At the r2SCAN+rVV10 level, a surface O atom (bonded to 3 Ru, and to Ga of the adsorbate; 0.1 Å above the adsorbate-free surface's top heavy atom) beside intact adsorbed GaCl3 on O(2×2)/Ru(0001) surface with hcp-site O at 1/4 ML coverage (coverage = 0.99/nm2) (remark: at best metastable, as a reacted form is lower) shows a min. O-Ru bond distance of 2.08 Å, a maximum O–Ru bond length of 2.10 Å and a distance from surface O to the bonded Ga atom of the adsorbate of 1.90 Å.